formula	symmetry	measured	theory	remark	theoretical electronic band gap [eV]
zinc-blende GaAs	F-43m	band gap 1.43 eV (sphalerite, at Γ)	HSE06 hybrid DFT	-	1.19
Ta2Pd5Pt5	C2/m	-	r2SCAN meta-GGA	-	0.00
Sr2(O2)F2	C2/m	-	HSE06 hybrid DFT	-	5.01
Ba15VGe16Si16	P1	-	HSE06 hybrid DFT	-	0.46
davidlloydite (Zn3(AsO4)2·4H2O)	-	-	HSE06 hybrid DFT	-	5.17
Au2In2TeS3	C2	-	r2SCAN meta-GGA	-	1.26
Dy4Sb3	I-43d	-	r2SCAN meta-GGA	4f levels left out	0.00
Sc4Ni3Ir	Im-3m	-	r2SCAN meta-GGA	-	0.00
Sr7CaRu8F48	P-1	-	HSE06 hybrid DFT	-	2.56
MgHgZn2Se4	I-42m	-	HSE06 hybrid DFT	-	1.93
Hf2ZrGaN	Cmcm	-	r2SCAN meta-GGA	-	0.00
K3U2O7	I4/mmm	-	HSE06 hybrid DFT	-	2.02
LiGdMo2O8 (lithium gadolinium molybdate)	P2/c	-	HSE06 hybrid DFT	-	4.43
Pd7Cd4Ga6	Im-3m	-	r2SCAN meta-GGA	-	0.00
AgTa3O8	Ibam	-	HSE06 hybrid DFT	-	3.71
Sr3W2N6	I4/mmm	-	r2SCAN+rVV10	-	0.00